Sc4Co7Ge6 (Im-3m, cubic)
functional: DFT-LDA
electronic density of states near the Fermi level (within about 0.4 eV): 0.589 states/eV per atom

ordered Sn0.25Si0.75 (P-6m2, hexagonal)
functional: DFT (PBE)
a: 4.054 Å
c lattice constant: 13.44 Å